Formula, Space group, Case, Functional, Principal ¹³C hyperfine coupling constant of smallest magnitude [MHz], ¹³C hyperfine tensor eigenvalue with the second-largest absolute value [MHz], Largest-magnitude principal component of the carbon-13 HFC tensor [MHz], Core-polarization contribution to the ¹³C isotropic hyperfine coupling constant [MHz]
C, Fd-3m, "S on C's site, charge +1, spin 1/2, about C3v symmetry, nucleus: C with 3 C at 1.52 to 1.54 Å and 1 S at 1.69 Å, 1.69 Å from the atom with the most spin, mean of 3 alike", DFT-HSE06, 48.5, 50.4, 65.2, -3.33
4H-SiC, P63mc, "Cl on C's site next to interstitial F, 4H polytype, charge -1, spin 1/2, on the hexagonal site of C, about C1 symmetry, nucleus: C with 4 Si at 1.84 to 1.89 Å, 1.84 Å from the atom with the most spin", DFT-HSE06, 20.0, 20.2, 27.5, -0.82